compound  space group  system  method  remark  result
NbRuGe  P6̄m2, hexagonal  -  r2SCAN  -  density of states within about 0.2 eV of the Fermi level 0.468 states/eV per atom; mean Fermi velocity 6.005 10⁵ m/s
MgLuAu₂Zn₂  P3̄m1, trigonal  on the lattice of MgLaAu2Zn2  revTPSS  -  density of states within about 0.2 eV of the Fermi level 0.413 states/eV per atom
L12 Au₃Ni  -  -  SCAN  -  energy of formation 0.08 eV per atom
MoIr3  P63/mmc  +1.5% biaxial strain in the (0001) plane  HISS  without LO-TO splitting  top optical phonon 220 cm⁻¹
MnHfF₆  R3̄, rhombohedral  on the lattice of MnTiF6  HSE06+BSE  -  binding energy of the lowest direct exciton 1.947 eV; energy of the lowest bright exciton 4.656 eV; refractive index at 589 nm with excitons 1.522
TaRhNi4  F-43m  +1.5% biaxial strain in the (001) plane, other dimensions held  r2SCAN  -  density of states within about 0.2 eV of the Fermi level 1.073 states/eV per atom; mean in-plane stress, positive in tension 8.236 GPa
In₃Al₂N₄Sb  R3m, rhombohedral  -  HSE03  -  density of states within about 0.2 eV of the Fermi level 0.098 states/eV per atom
Si₂CGe  R3m, rhombohedral  -  mBEEF  -  density of states within about 0.2 eV of the Fermi level 0.134 states/eV per atom